DFT results

Bi2InTeSe3Cl [Cm]; DFT-PBEsol (remark: doubtful: the cell and its end members may not have kept one structure); mixing enthalpy with respect to C2/m Bi₂InSe₄Cl and C2/m Bi₂InTe₄Cl: 0.168 meV atom⁻¹
Bi2InTe2Se2Cl [Cm]; MS-PBEl (remark: doubtful: it includes the strain energy of another functional's geometry); mixing enthalpy with respect to C2/m Bi₂InSe₄Cl and C2/m Bi₂InTe₄Cl: 19.08 meV atom⁻¹